Calculated properties

| Formula | System | Method | Remark | Log10 of the lowest-barrier hop's rate per second (charge +1, the proton moves to another O, at 100 °C) | Log10 of the lowest-barrier hop's rate per second (charge +1, the proton moves to another O, at 250 °C) | Log10 of the lowest-barrier hop's rate per second (charge +1, the proton moves to another O, at 400 °C) |
|---|---|---|---|---|---|---|
| H interstitial in amorphous InGaZnO4 (cooling rate 3 K/ps) | per-site values, averaged | HSE06 (relaxed in HSE06) + transition-state theory with r²SCAN prefactors | a learned potential made the glass; not checked against measurements | 5.0 | 7.3 | 8.4 |